## bare α-Al2O3(0001), recoil ejection of Al from the surface, kick 25° from the outward normal at a random open azimuth to the Al atom, which has 3 Al-O bonds to the surface and is outermost, 1.37 nm² cell at 0 K
r²SCAN molecular dynamics results
remark: not checked against measurements; from the kinematics of one elastic head-on hit from behind, so not a sputtering threshold
minimum He ion energy to give the threshold recoil: 40.1 eV
minimum Ne ion energy to give the threshold recoil: 18.4 eV
minimum Ar ion energy to give the threshold recoil: 18.7 eV
minimum Kr ion energy to give the threshold recoil: 24.5 eV
minimum Xe ion energy to give the threshold recoil: 31.9 eV
minimum electron energy to give the threshold recoil: 187 keV

## aqueous conversion of [Ba(H2O)9]²⁺ (capped square antiprismatic, singlet) to [Ba(H2O)8]²⁺ (square antiprismatic, singlet), balanced by liquid water
PBE0-D3(BJ)/SMD//B3LYP-D4 with no outer waters results
remark: not checked against measurements
standard Gibbs energy change at 25 °C: -6.4 kJ/mol

## hydroxylated α-quartz SiO₂(0001) (9.7 geminal OH/nm²), C atom (bonded to 3 H and C; one of 3 alike) of intact adsorbed AlEt3, coverage 0.70 per nm²
r²SCAN on r²SCAN+rVV10 geometries results
Bader charge of C (ground state): 0.03 e
Bader charge of C (with the core hole, counting its charge): -1.10 e
adsorbate's gain of Bader electrons with the core hole (which overstates the charge transfer): 0.05
range of the initial-state C 1s shifts over the like atoms (highest less lowest): 0.26 eV

## m-ZrO₂ (010) slab in vacuum (P21/c, 6 cation layers), at -3% biaxial strain, bare
HSE06 on r²SCAN+rVV10 geometries results
remark: not checked against measurements
surface energy (mean of both faces, relative to the equally strained crystal): 1.3 J/m²
energy relative to the bulk monoclinic (P21/c) phase without strain: 391.7 meV per cation
energy of the equally strained crystal that it was cut from relative to the bulk monoclinic (P21/c) phase without strain: 60.0 meV per cation
magnitude of the difference between its faces' vacuum levels: 0.00 eV

## Si0.5Ge0.5(100)-(2×1), with one H on each dimer atom, band of the antisymmetric C-H stretch of CH3 bonded to Si (6 modes per cell) at the reacting site after the step Si-H* + SiMe3(NMe2) → Si-SiMe3* + HNMe2, 1.2 nm² cell
r²SCAN+rVV10 results
remark: one random arrangement of the alloy; the product may have lower forms
harmonic wavenumber of the band's lowest mode: 3083 cm-1
harmonic wavenumber of the band's highest mode: 3110 cm-1
harmonic wavenumber (as seen by a field normal to the surface): 3086 cm-1
harmonic wavenumber (as seen by a field parallel to the surface): 3099 cm-1

## an interstitial O2 molecule in amorphous In-Ga-Zn oxide (In:Ga:Zn = 2:1:3), at a site beside a void where it rests at charge 0 as a triplet O2 molecule, with O bonded to Zn at 2.29 Å, and O bonded to In at 2.55 Å, Fermi level at the conduction band minimum, against O2 gas
r2SCAN results
remark: a learned potential made the glass; not checked against measurements, and a related check on crystals missed; without dispersion; one site in one model
formation energy (charge 0): 1.98 eV
formation energy (charge -1): 1.18 eV

## the gas-phase ion-pair formation e⁻ + Hacac → CH3CCHC(O)CH3⁺ + OH⁻ + e⁻, parent molecule: acetylacetone (enol)
B2GP-PLYP-D3(BJ)//ωB97X-D3(BJ) results
remark: not checked against measurements
thermochemical threshold energy at 0 K: 10.82 eV

## Cl substituting for Si at the coincidence interface of tetragonal WSi2(110) with N-terminated TiN(111), one solute atom per 0.71 nm², matched at 4:9 surface cells, rotated by 0.2°, TiN strained by 1.2% and 0.4%
PBEsol results
remark: not checked against measurements; an idealized interface, with no sites tried inside the TiN
segregation energy from a substitutional site in bulk WSi2 (negative if bound) (most stable site): -2.72 eV

## Sc-doped polar orthorhombic ZrO₂ (Pca2₁) with Sc on 6.25% of cation sites and charge-compensating vacancies on 1.56% of O sites, (001) film at +2% biaxial strain, one quasi-random Zr30Sc2O63 cell, uniform polarization reversal with oxygen crossing the cation planes, through Pbcm
HSE06 on r²SCAN+rVV10 geometries results
calculated band gap (at the transition state): 4.6 eV

## gaseous AsH2Me, name: methylarsine
CCSD(T)//ωB97X-D3(BJ) results
vertical ionization energy: 9.65 eV
adiabatic ionization energy: 8.99 eV

## amorphous phase of InGaZnO₄ (3 K/ps quench), Zn atom (bonded to 4 O; 3.55 Å from the defect) at an O vacancy (charge +2; the missing O was bonded to 1 In, 1 Ga and 1 Zn; nearest metals Zn at 2.2 Å, Ga at 2.5 Å, In at 2.7 Å, Ga at 3.2 Å and In at 3.4 Å)
r2SCAN results
remark: such values missed their lab check; a learned potential made the glass
quadrupole coupling C_Q of ⁶⁷Zn: 41.5 MHz
field-gradient asymmetry η: 0.40

## cubic Al (Fm-3m), Ti-P complex formed by replacing two Al atoms with one Ti and one P, 108-site supercell, 2.57 Å apart, on lattice sites 2.82 Å apart, sharing 4 host neighbours
RPBE on rescaled r²SCAN geometries results
remark: the same calculation in r2SCAN missed its lab check on indium's pairs in Cu and Ag; takes r2SCAN's k-mesh correction, which is too large for this functional
binding energy (positive if they attract): 0.152 eV

## La-doped wurtzite Al₀.₇₅Sc₀.₂₅N with La on 8.33% of cation sites, (0001) film at +1% biaxial strain, one quasi-random Al32Sc12La4N48 cell
r2SCAN results
remark: not checked against measurements
static permittivity perpendicular to c (at fixed strain): 10.98
static permittivity along c (at fixed strain): 15.33

## gas-phase dissociative electron attachment e⁻ + Mo(NtBu)H → MoH⁻ + NtBu
B2GP-PLYP-D3(BJ)//ωB97X-D3(BJ) results
remark: not checked against measurements; a ground state's spin is unsure; spin-contaminated
thermochemical threshold energy at 0 K: 3.91 eV

## an isolated pair of neutral B and Na atoms, lowest electronic state found, positive if the Na end is positive
scalar-relativistic r²SCAN results
dipole moment (0.25 Å apart): -2.58 D
dipole moment (0.3 Å apart): -1.03 D
dipole moment (0.35 Å apart): -1.66 D
dipole moment (0.4 Å apart): -1.59 D
dipole moment (0.45 Å apart): -1.43 D
dipole moment (0.5 Å apart): -1.25 D

## Ru at the Cu(111)/TiN(111) coincidence interface with N-terminated TiN, one solute atom per 0.66 nm², matched at 4:3 surface cells, rotated by 30°, TiN strained by -2.4% and -2.4%
r2SCAN results
remark: not checked against measurements; an idealized interface, with no sites tried inside the TiN; the two sides sheared, so it depends on the coverage
free-surface segregation energy from a substitutional site in bulk Cu (negative if bound) (solute on the TiN fracture surface): -0.30 eV